Relaxed structures from a DFT study of interstitial H near the interface of SiO2 on Si(001) (model 2)

They can include metastable forms and reference structures, such as a clean host or a free molecule. Learned potentials proposed many of the starting structures, and made any amorphous part.

A periodic cell (H7O84Si167, charge +1), relaxed in r2SCAN:
258
Lattice="12.1738 0 0 0 12.1738 0 0.0833 -0.0539 29.9199" pbc="T T T"
H 12.135 8.186 0.053
Si 9.072 6.954 0.194
Si 7.031 10.751 0.533
Si 4.109 5.25 0.655
O 7.856 7.938 0.652
Si 0.934 0.412 0.813
O 8.608 5.582 0.921
O 3.865 6.8 1.049
H 3.526 1.23 1.119
Si 10.064 3.011 1.084
Si 11.168 7.758 1.078
O 2.044 11.425 1.136
Si 4.911 1.761 1.209
Si 0.027 4.098 1.206
Si 10.91 11.648 1.253
Si 7.319 8.844 1.927
O 2.986 9.101 1.881
Si 6.149 0.056 2.204
Si 8.735 4.594 2.219
Si 1.133 2.337 2.292
Si 4.736 3.76 2.359
Si 3.541 7.65 2.404
Si 2.513 10.566 2.445
Si 9.921 1.153 2.477
Si 12.055 6.068 2.451
Si 10.994 9.656 2.454
Si 6.739 4.274 3.52
Si 5.59 7.999 3.495
Si 7.929 0.662 3.628
Si 9.033 9.187 3.609
Si 4.355 11.498 3.605
Si 2.958 3.005 3.67
Si 1.795 6.674 3.693
Si 10.276 5.457 3.81
Si 0.636 10.222 3.818
Si 11.646 1.813 3.869
Si 6.129 6.123 4.884
Si 3.677 1.163 4.966
Si 7.309 2.482 4.978
Si 2.39 4.836 5.041
Si 9.64 7.348 5.032
Si 4.939 9.712 5.003
Si 8.493 10.991 5.006
Si 0.048 12.105 5.12
Si 10.97 3.656 5.151
Si 1.221 8.427 5.156
Si 5.489 1.833 6.335
Si 4.29 5.475 6.297
Si 1.894 0.56 6.409
Si 9.11 3.032 6.419
Si 7.857 6.698 6.39
Si 11.5 7.883 6.421
Si 3.103 9.091 6.39
Si 6.705 10.356 6.392
Si 10.336 11.535 6.394
Si 0.617 4.266 6.477
Si 6.104 0.017 7.717
Si 4.877 3.656 7.71
Si 3.679 7.268 7.73
Si 9.739 1.188 7.752
Si 1.246 2.393 7.764
Si 8.497 4.872 7.758
Si 12.137 6.084 7.806
Si 7.283 8.524 7.753
Si 10.938 9.722 7.771
Si 2.484 10.914 7.763
Si 7.923 0.578 9.101
Si 11.583 1.768 9.112
Si 3.063 3.027 9.111
Si 6.684 4.241 9.119
Si 10.317 5.453 9.148
Si 1.831 6.71 9.103
Si 5.466 7.912 9.114
Si 9.109 9.112 9.115
Si 0.621 10.326 9.106
Si 4.299 11.587 9.091
Si 2.418 4.867 10.44
Si 4.905 9.778 10.447
Si 3.666 1.193 10.49
Si 7.289 2.38 10.457
Si 10.934 3.587 10.457
Si 6.101 6.101 10.469
Si 9.726 7.309 10.482
Si 1.228 8.522 10.495
Si 8.532 10.938 10.482
Si 12.193 12.121 10.505
Si 9.111 2.945 11.814
Si 0.594 4.223 11.784
Si 4.265 5.422 11.797
Si 3.067 9.236 11.801
Si 6.708 10.365 11.841
Si 1.857 0.543 11.871
Si 5.488 1.774 11.857
Si 7.912 6.721 11.854
Si 11.543 7.941 11.852
Si 10.363 11.489 11.867
Si 3.93 7.411 12.976
Si 1.238 2.416 13.135
Si 8.469 4.805 13.09
Si 12.033 6.03 13.103
Si 9.703 1.115 13.206
Si 4.905 3.624 13.183
Si 7.377 8.599 13.22
Si 10.971 9.708 13.33
Si 6.037 12.116 13.264
Si 2.431 10.926 13.362
H 2.523 7.518 13.749
Si 11.591 1.765 14.44
Si 3.077 3.001 14.486
Si 6.727 4.247 14.54
Si 10.224 5.394 14.478
Si 7.87 0.498 14.604
Si 1.512 6.638 14.6
Si 5.564 7.975 14.556
Si 9.142 9.151 14.732
Si 4.267 11.499 14.749
Si 0.583 10.32 14.778
Si 2.595 4.945 15.697
Si 10.964 3.568 15.761
Si 6.343 6.176 15.839
Si 7.402 2.425 15.857
Si 9.383 7.087 15.897
Si 12.142 0.125 16.016
Si 3.667 1.27 15.976
Si 1.059 8.373 16.125
Si 4.832 9.58 16.133
Si 8.483 10.971 16.175
O 7.853 6.627 16.461
Si 0.621 4.424 16.92
Si 4.22 6.033 17.061
Si 5.571 1.983 17.209
Si 9.353 2.59 17.193
Si 10.098 0.269 17.257
Si 1.795 0.857 17.348
Si 11.403 7.207 17.253
Si 3.194 8.219 17.327
O 12.14 5.786 17.577
Si 6.725 9.953 17.556
O 5.324 3.344 18.068
H 2.173 11.888 18.217
O 6.024 0.859 18.279
Si 1.46 2.942 18.497
O 9.142 3.364 18.644
Si 4.256 4.377 18.712
O 11.154 7.76 18.744
O 3.017 8.527 18.928
O 2.888 3.556 19.011
O 10.085 10.111 19.044
Si 6.016 11.608 19.028
Si 7.134 8.431 19.436
Si 10.542 11.627 19.391
O 6.2 7.084 19.491
O 4.528 11.37 19.628
O 8.698 8.014 19.687
Si 10.19 8.637 19.672
O 0.45 2.906 19.759
O 12.103 11.717 19.862
O 4.829 4.907 20.122
Si 8.908 3.182 20.246
O 7.079 11.658 20.252
O 7.926 1.926 20.483
Si 2.934 8.335 20.543
H 6.692 9.23 20.6
Si 5.344 6.336 20.676
O 9.656 12.131 20.653
O 2.354 0.042 20.822
Si 8.143 0.418 21.026
O 10.315 2.85 20.961
O 8.237 4.471 20.964
O 4.042 7.245 21.03
O 1.42 7.954 20.955
Si 3.673 11.278 20.996
O 10.962 8.76 21.075
Si 11.903 2.754 21.194
O 3.264 9.741 21.244
Si 0.778 12.119 21.199
O 0.198 1.33 21.791
O 11.691 6.421 21.819
Si 12.19 7.953 21.772
O 6.306 5.976 21.932
O 0.137 3.894 22.238
O 4.589 11.731 22.236
Si 7.345 4.772 22.302
O 0.668 10.982 22.313
H 7.957 0.313 22.473
O 6.597 3.398 22.742
Si 12.012 5.309 22.937
O 0.151 8.645 23.237
O 8.259 5.221 23.564
Si 12.234 10.228 23.593
O 1.16 5.801 23.703
Si 4.608 0.02 23.782
O 4.96 1.588 23.763
O 10.719 10.764 23.792
O 10.825 5.288 24.011
Si 6.12 2.642 24.099
O 3.147 11.918 24.419
Si 9.431 4.786 24.605
O 5.719 11.414 24.64
O 9.548 3.172 24.719
O 7.334 1.844 24.829
O 8.212 10.645 24.766
O 6.323 8.889 24.946
O 0.963 10.532 24.906
O 3.246 5.218 24.995
O 5.614 6.362 24.951
Si 9.731 11.102 25.029
O 5.512 3.758 25.083
O 9.672 0.542 25.24
Si 1.662 5.407 25.174
Si 8.837 1.916 25.442
Si 6.735 10.397 25.35
Si 4.75 5.106 25.494
Si 2.4 10.994 25.508
O 0.981 3.981 25.586
Si 6.053 7.611 25.878
O 3.318 9.716 25.884
O 9.204 5.461 26.061
O 1.294 6.62 26.189
O 10.311 10.18 26.222
O 2.926 2.471 26.53
Si 1.388 2.915 26.746
O 7.389 7.258 26.717
O 0.464 1.558 26.804
O 4.863 7.913 26.929
O 2.178 11.772 26.905
O 8.768 2.242 27.021
O 6.685 10.536 26.983
O 4.729 5.165 27.111
H 3.631 2.644 27.163
Si 8.282 6.03 27.263
Si 3.736 9.001 27.285
O 12.027 8.504 27.487
Si 1.1 7.432 27.579
Si 11.139 9.877 27.565
Si 0.911 0.24 27.669
O 7.308 4.821 27.752
O 12.019 11.213 27.844
O 2.432 8.298 27.929
O 5.439 2.92 28.071
O 1.151 3.697 28.126
Si 5.774 4.514 28.143
O 5.511 0.296 28.259
O 4.423 10.057 28.319
Si 5.838 10.869 28.353
O 9.285 0.154 28.487
Si 8.877 1.723 28.531
O 9.161 6.592 28.51
O 0.922 6.281 28.725
O 10.017 9.788 28.759
Si 5.868 1.678 29.032
O 1.266 0.759 29.168
O 7.461 1.821 29.3
Si 1.315 4.788 29.282
O 9.883 2.646 29.396
O 5.496 5.125 29.605
Si 9.397 11.095 29.573
O 2.883 4.719 29.745

A periodic cell (H7O84Si167, charge +1), relaxed in r2SCAN:
258
Lattice="12.1738 0 0 0 12.1738 0 0.0833 -0.0539 29.9199" pbc="T T T"
H 12.133 8.18 0.052
Si 9.075 6.953 0.204
Si 7.031 10.749 0.53
Si 4.111 5.247 0.661
O 7.858 7.938 0.655
Si 0.939 0.407 0.808
O 8.606 5.581 0.926
H 3.53 1.23 1.117
Si 10.066 3.009 1.079
O 3.863 6.798 1.052
Si 11.171 7.756 1.085
O 2.048 11.422 1.137
Si 4.915 1.76 1.213
Si 0.029 4.097 1.209
Si 10.913 11.644 1.249
Si 7.319 8.845 1.93
O 2.988 9.099 1.882
Si 6.151 0.053 2.204
Si 8.737 4.588 2.221
Si 1.137 2.334 2.289
Si 4.738 3.757 2.364
Si 3.542 7.648 2.407
Si 2.516 10.564 2.447
Si 9.925 1.15 2.472
Si 12.057 6.066 2.456
Si 10.997 9.656 2.457
Si 6.741 4.269 3.525
Si 5.591 7.998 3.497
Si 7.934 0.659 3.626
Si 9.035 9.187 3.611
Si 4.358 11.495 3.607
Si 2.959 3.002 3.672
Si 1.798 6.673 3.697
Si 10.276 5.454 3.812
Si 0.639 10.221 3.821
Si 11.65 1.81 3.866
Si 6.131 6.123 4.886
Si 3.68 1.16 4.968
Si 7.31 2.474 4.981
Si 2.394 4.835 5.043
Si 9.64 7.346 5.033
Si 4.942 9.711 5.007
Si 8.495 10.991 5.008
Si 10.974 3.652 5.149
Si 0.051 12.104 5.121
Si 1.224 8.427 5.16
Si 5.49 1.825 6.342
Si 4.294 5.476 6.298
Si 1.897 0.559 6.41
Si 9.113 3.03 6.416
Si 7.858 6.7 6.394
Si 11.502 7.881 6.421
Si 3.107 9.09 6.394
Si 6.707 10.356 6.396
Si 10.338 11.535 6.395
Si 0.619 4.267 6.477
Si 6.099 0.007 7.732
Si 4.886 3.655 7.706
Si 3.683 7.267 7.735
Si 9.738 1.189 7.752
Si 1.252 2.395 7.762
Si 8.501 4.87 7.753
Si 12.143 6.085 7.808
Si 7.281 8.526 7.759
Si 10.938 9.719 7.77
Si 2.487 10.916 7.766
Si 7.923 0.579 9.106
Si 11.584 1.774 9.106
Si 3.072 3.031 9.104
Si 6.691 4.245 9.116
Si 10.317 5.458 9.144
Si 1.835 6.709 9.11
Si 5.466 7.913 9.123
Si 9.109 9.116 9.116
Si 0.624 10.32 9.1
Si 4.296 11.566 9.116
Si 2.446 4.867 10.442
Si 3.673 1.201 10.486
Si 7.293 2.388 10.459
Si 10.938 3.595 10.453
Si 6.104 6.096 10.466
Si 9.723 7.311 10.482
Si 1.232 8.527 10.498
Si 4.874 9.749 10.487
Si 8.529 10.94 10.485
Si 12.191 12.122 10.487
Si 1.858 0.537 11.846
Si 9.116 2.957 11.814
Si 0.604 4.24 11.766
Si 4.277 5.475 11.803
Si 7.909 6.727 11.85
Si 11.544 7.941 11.838
Si 6.698 10.364 11.838
Si 5.491 1.79 11.864
Si 3.049 9.175 11.866
Si 10.369 11.501 11.86
Si 1.216 2.405 13.096
Si 8.494 4.823 13.094
Si 12.113 6.059 13.103
Si 3.712 7.322 13.138
Si 9.71 1.127 13.206
Si 4.912 3.664 13.172
Si 7.359 8.599 13.218
Si 10.989 9.723 13.313
Si 2.433 10.936 13.343
Si 6.04 12.125 13.258
Si 1.789 6.777 14.346
Si 3.077 2.952 14.434
Si 11.594 1.778 14.454
Si 10.278 5.423 14.454
Si 5.529 7.963 14.526
Si 7.875 0.505 14.595
Si 6.743 4.263 14.552
Si 9.149 9.176 14.695
Si 4.27 11.502 14.737
Si 0.604 10.347 14.765
Si 2.258 4.844 15.501
Si 10.928 3.581 15.77
Si 6.444 6.234 15.828
Si 9.462 7.133 15.85
Si 7.396 2.423 15.854
Si 12.141 0.134 16.03
Si 3.658 1.264 15.97
H 3.791 5.319 16.009
Si 1.167 8.347 15.983
Si 4.877 9.595 16.115
Si 8.494 10.979 16.162
O 7.941 6.673 16.443
Si 0.524 4.451 17.013
Si 11.499 7.299 17.144
Si 5.562 1.973 17.194
Si 9.332 2.58 17.204
Si 4.432 6.173 17.206
Si 10.098 0.258 17.272
Si 3.222 8.283 17.294
Si 1.788 0.898 17.352
O 12.116 5.857 17.635
Si 6.755 9.963 17.551
O 5.309 3.339 18.051
O 6 0.85 18.271
H 2.165 11.954 18.252
Si 1.458 2.975 18.533
O 11.317 8.111 18.527
O 9.126 3.37 18.649
Si 4.29 4.385 18.732
O 3.001 8.54 18.902
O 2.885 3.631 19.002
Si 6.018 11.603 19.035
O 9.861 10.156 19.219
Si 7.26 8.369 19.344
O 8.813 7.825 19.421
Si 10.472 11.641 19.436
O 6.214 7.095 19.456
Si 10.218 8.633 19.571
O 4.526 11.349 19.622
O 0.504 2.903 19.831
O 12.048 11.655 19.868
O 4.886 4.904 20.134
Si 8.903 3.207 20.255
O 7.065 11.693 20.27
O 7.886 1.981 20.508
Si 2.932 8.329 20.516
H 7.017 9.161 20.571
O 9.641 0.077 20.686
Si 5.379 6.353 20.669
O 2.32 0.01 20.793
O 10.32 2.875 20.95
O 1.43 7.915 20.934
Si 8.107 0.473 21.049
O 8.252 4.505 20.976
O 4.059 7.246 20.983
O 10.951 8.622 20.996
Si 3.654 11.266 20.982
Si 11.896 2.722 21.231
O 3.257 9.726 21.235
Si 0.748 12.07 21.186
Si 12.191 7.881 21.734
O 0.152 1.271 21.789
O 11.738 6.334 21.792
O 6.339 6.022 21.93
O 4.558 11.74 22.221
O 0.127 3.815 22.326
Si 7.357 4.799 22.314
O 0.666 10.926 22.293
H 7.91 0.359 22.494
O 6.585 3.436 22.749
Si 12.028 5.266 22.96
O 0.111 8.595 23.193
O 8.27 5.234 23.58
Si 12.227 10.175 23.572
O 4.971 1.586 23.75
O 1.177 5.776 23.708
Si 4.602 0.02 23.77
O 10.721 10.734 23.783
O 10.834 5.306 24.028
Si 6.123 2.648 24.095
O 3.144 11.915 24.414
Si 9.443 4.79 24.619
O 5.717 11.402 24.612
O 9.563 3.175 24.718
O 7.348 1.849 24.808
O 8.213 10.646 24.759
O 6.332 8.881 24.944
O 0.976 10.471 24.874
O 3.258 5.215 25.01
O 5.629 6.352 24.955
Si 9.735 11.093 25.019
O 5.512 3.744 25.099
O 9.682 0.537 25.216
Si 1.674 5.398 25.186
Si 6.734 10.395 25.34
Si 8.849 1.913 25.43
Si 4.762 5.1 25.506
Si 2.397 10.97 25.488
O 0.993 3.972 25.598
Si 6.063 7.605 25.88
O 3.332 9.707 25.87
O 9.213 5.455 26.077
O 1.295 6.618 26.187
O 10.312 10.177 26.217
O 2.929 2.452 26.552
O 7.397 7.253 26.722
O 0.464 1.551 26.806
Si 1.392 2.905 26.759
O 4.87 7.908 26.928
O 2.158 11.746 26.882
O 8.773 2.228 27.011
O 6.678 10.544 26.97
O 4.742 5.168 27.122
H 3.636 2.643 27.178
Si 8.289 6.028 27.276
Si 3.742 8.997 27.278
O 12.026 8.499 27.486
Si 1.102 7.43 27.579
Si 11.134 9.87 27.564
Si 0.909 0.227 27.664
O 7.317 4.818 27.765
O 12.01 11.207 27.846
O 2.434 8.298 27.919
O 5.442 2.921 28.078
O 1.149 3.689 28.137
Si 5.782 4.513 28.155
O 5.509 0.298 28.257
O 4.424 10.056 28.311
Si 5.837 10.871 28.347
O 9.288 0.147 28.483
Si 8.882 1.717 28.525
O 9.168 6.593 28.519
O 0.93 6.278 28.724
O 10.01 9.781 28.755
Si 5.871 1.676 29.036
O 1.278 0.742 29.16
O 7.465 1.817 29.293
Si 1.319 4.786 29.287
O 9.886 2.643 29.389
O 5.502 5.125 29.616
Si 9.397 11.09 29.572
O 2.889 4.716 29.744

A periodic cell (H7O84Si167, charge +1), relaxed in r2SCAN:
258
Lattice="12.1738 0 0 0 12.1738 0 0.0833 -0.0539 29.9199" pbc="T T T"
H 12.131 8.184 0.053
Si 9.07 6.954 0.198
Si 7.027 10.751 0.53
Si 4.108 5.251 0.658
O 7.855 7.939 0.654
Si 0.933 0.41 0.809
O 8.605 5.582 0.924
H 3.525 1.232 1.117
Si 10.061 3.011 1.082
O 3.865 6.802 1.051
Si 11.166 7.758 1.081
O 2.043 11.425 1.137
Si 4.911 1.762 1.21
Si 0.024 4.099 1.209
Si 10.908 11.646 1.251
Si 7.316 8.846 1.929
O 2.985 9.102 1.883
Si 6.147 0.056 2.203
Si 8.734 4.593 2.222
Si 1.132 2.337 2.289
Si 4.736 3.761 2.361
Si 3.541 7.651 2.406
Si 2.512 10.567 2.446
Si 9.92 1.153 2.474
Si 12.053 6.069 2.454
Si 10.993 9.657 2.457
Si 6.738 4.273 3.524
Si 5.589 8 3.497
Si 7.928 0.662 3.627
Si 9.032 9.189 3.612
Si 4.354 11.499 3.605
Si 2.956 3.006 3.67
Si 1.795 6.676 3.695
Si 10.273 5.459 3.813
Si 0.634 10.224 3.82
Si 11.646 1.814 3.867
Si 6.129 6.125 4.887
Si 3.677 1.165 4.965
Si 7.308 2.479 4.981
Si 2.391 4.838 5.042
Si 9.638 7.35 5.036
Si 4.937 9.714 5.005
Si 8.49 10.994 5.009
Si 0.047 12.108 5.12
Si 10.971 3.656 5.15
Si 1.221 8.43 5.159
Si 5.487 1.831 6.34
Si 4.291 5.478 6.299
Si 1.895 0.565 6.407
Si 9.11 3.034 6.418
Si 7.856 6.701 6.396
Si 11.5 7.887 6.423
Si 3.103 9.094 6.393
Si 6.701 10.359 6.395
Si 10.333 11.542 6.394
Si 0.617 4.27 6.477
Si 6.097 0.014 7.727
Si 4.882 3.659 7.708
Si 3.679 7.27 7.735
Si 9.738 1.195 7.756
Si 1.251 2.398 7.763
Si 8.499 4.871 7.76
Si 12.141 6.088 7.808
Si 7.274 8.528 7.757
Si 10.936 9.73 7.769
Si 2.484 10.921 7.762
Si 7.92 0.584 9.105
Si 11.587 1.777 9.112
Si 3.069 3.034 9.108
Si 6.686 4.246 9.121
Si 10.322 5.455 9.148
Si 1.832 6.713 9.109
Si 5.461 7.911 9.124
Si 9.103 9.122 9.108
Si 0.621 10.337 9.1
Si 4.294 11.576 9.108
Si 2.441 4.872 10.446
Si 3.669 1.202 10.489
Si 7.288 2.387 10.463
Si 10.948 3.594 10.464
Si 6.094 6.094 10.475
Si 9.711 7.314 10.468
Si 1.223 8.537 10.487
Si 4.88 9.762 10.472
Si 8.527 10.943 10.48
Si 12.197 12.133 10.505
Si 9.12 2.953 11.81
Si 0.614 4.242 11.789
Si 4.264 5.471 11.817
Si 7.907 6.728 11.845
Si 11.526 7.958 11.821
Si 3.042 9.212 11.836
Si 6.699 10.366 11.835
Si 1.861 0.566 11.873
Si 5.484 1.786 11.867
Si 10.363 11.502 11.86
Si 8.498 4.82 13.079
Si 12.075 6.075 13.086
Si 3.723 7.37 13.102
Si 9.708 1.125 13.205
Si 1.249 2.432 13.156
Si 4.903 3.648 13.188
Si 7.358 8.6 13.213
Si 10.97 9.718 13.315
Si 2.432 10.942 13.349
Si 6.037 12.118 13.262
Si 1.732 6.931 14.252
Si 11.597 1.767 14.45
H 2.302 5.426 14.434
Si 3.116 2.93 14.525
Si 6.751 4.247 14.525
Si 10.26 5.421 14.463
Si 5.532 7.958 14.514
Si 7.874 0.5 14.598
Si 9.135 9.163 14.709
Si 4.279 11.465 14.749
Si 0.594 10.33 14.755
Si 7.404 2.425 15.848
Si 10.945 3.577 15.757
Si 2.612 4.812 15.847
Si 6.37 6.186 15.796
Si 9.399 7.107 15.87
Si 12.139 0.12 16.027
Si 3.689 1.205 16.008
Si 1.144 8.341 16.032
Si 4.876 9.555 16.126
Si 8.487 10.974 16.169
O 7.869 6.643 16.434
Si 0.56 4.446 16.955
Si 4.255 6.039 17.033
Si 5.59 1.961 17.213
Si 9.344 2.587 17.196
Si 11.458 7.257 17.156
Si 10.096 0.26 17.268
Si 3.225 8.219 17.3
Si 1.788 0.857 17.359
O 12.111 5.823 17.609
Si 6.753 9.946 17.563
O 5.322 3.32 18.071
O 6.08 0.845 18.276
H 2.133 11.902 18.257
Si 1.45 2.952 18.507
O 9.127 3.366 18.644
O 11.32 8.049 18.555
Si 4.269 4.374 18.697
O 3.003 8.512 18.897
O 2.886 3.575 18.993
Si 6.035 11.6 19.043
O 9.901 10.148 19.172
O 8.821 7.833 19.447
Si 7.266 8.37 19.368
Si 10.485 11.637 19.428
O 6.236 7.098 19.481
Si 10.23 8.631 19.578
O 4.53 11.391 19.614
O 0.466 2.91 19.786
O 12.059 11.661 19.867
O 4.849 4.926 20.092
Si 8.896 3.198 20.248
O 7.07 11.67 20.29
O 7.893 1.96 20.497
Si 2.938 8.329 20.515
H 7.024 9.176 20.585
O 9.647 0.048 20.685
Si 5.368 6.351 20.657
O 2.325 0.027 20.794
O 1.436 7.926 20.945
O 10.31 2.872 20.952
O 8.236 4.491 20.968
O 4.064 7.257 20.998
O 10.965 8.663 21.003
Si 3.659 11.282 20.974
Si 8.118 0.458 21.053
Si 11.892 2.736 21.206
O 3.261 9.741 21.206
Si 0.753 12.086 21.186
Si 12.195 7.903 21.74
O 0.163 1.294 21.774
O 11.724 6.362 21.793
O 6.307 5.986 21.927
O 4.559 11.74 22.221
O 0.134 3.842 22.284
Si 7.341 4.78 22.307
O 0.667 10.951 22.303
H 7.929 0.358 22.5
O 6.588 3.408 22.745
Si 12.018 5.278 22.945
O 0.118 8.613 23.2
O 8.252 5.225 23.573
Si 12.225 10.193 23.577
O 1.16 5.784 23.708
Si 4.596 0.017 23.771
O 4.958 1.583 23.758
O 10.715 10.743 23.785
O 10.818 5.293 24.006
Si 6.115 2.64 24.098
O 3.137 11.911 24.413
Si 9.428 4.785 24.608
O 5.711 11.402 24.615
O 9.547 3.171 24.713
O 7.333 1.842 24.823
O 8.207 10.644 24.759
O 6.322 8.883 24.944
O 0.965 10.486 24.885
O 3.245 5.212 25.003
O 5.613 6.357 24.951
Si 9.727 11.094 25.021
O 5.507 3.75 25.088
O 9.672 0.536 25.224
Si 1.661 5.401 25.183
Si 6.728 10.395 25.34
Si 8.838 1.912 25.434
Si 4.75 5.101 25.498
Si 2.391 10.976 25.495
O 0.979 3.976 25.597
Si 6.053 7.606 25.878
O 3.322 9.708 25.876
O 9.206 5.455 26.066
O 1.29 6.62 26.187
O 10.305 10.176 26.218
O 2.92 2.457 26.542
O 7.389 7.252 26.715
O 0.456 1.554 26.807
Si 1.384 2.908 26.756
O 4.864 7.91 26.93
O 2.158 11.755 26.888
O 8.772 2.234 27.014
O 6.674 10.543 26.971
O 4.731 5.166 27.115
H 3.628 2.646 27.168
Si 8.283 6.026 27.267
Si 3.736 8.998 27.282
O 12.021 8.501 27.486
Si 1.097 7.431 27.579
Si 11.13 9.872 27.563
Si 0.903 0.232 27.665
O 7.309 4.817 27.756
O 12.006 11.21 27.844
O 2.429 8.297 27.925
O 5.435 2.921 28.073
O 1.149 3.69 28.136
Si 5.774 4.513 28.147
O 5.505 0.297 28.258
O 4.419 10.057 28.314
Si 5.833 10.87 28.347
O 9.283 0.151 28.486
Si 8.877 1.72 28.527
O 9.16 6.591 28.513
O 0.92 6.279 28.723
O 10.007 9.784 28.756
Si 5.866 1.677 29.033
O 1.269 0.747 29.162
O 7.459 1.82 29.292
Si 1.313 4.788 29.286
O 9.88 2.646 29.393
O 5.496 5.126 29.608
Si 9.393 11.093 29.573
O 2.882 4.722 29.747
